- CoO in P4/nmm: r2SCAN+U+rVV10 magnetic moment 0.00 Bohr magnetons per atom